Task: estimate the hybrid DFT (HSE06) result for an interstitial Mg atom in Ge (germanium) (charge +2).
Answer: distance from Mg to Ge (the 4 nearest Ge) 2.60 Å, stretching force constant between Mg and Ge (the 4 nearest Ge) 4.1 eV/Å², distance from Mg to Ge (the 5th to 10th nearest Ge) 2.89 Å and stretching force constant between Mg and Ge (the 5th to 10th nearest Ge) 1.7 eV/Å²